- 4H-SiC in P63mc, Mg on Si's site next to Mg on Si's site, 4H polytype, charge +1, spin 5/2, on the hexagonal site of Si and the quasi-cubic site of Si, about Cs symmetry, nucleus: C with 3 Si at 1.85 Å and 1 Mg at 2.11 Å, 3.24 Å from the atom with the most spin: HSE06 hybrid DFT principal ¹³C hyperfine value (smallest in size) 0.53 MHz, principal ¹³C hyperfine value (middle in size) 0.90 MHz, principal ¹³C hyperfine value (largest in size) 22.5 MHz, core-polarization part of the isotropic ¹³C hyperfine coupling -8.91 MHz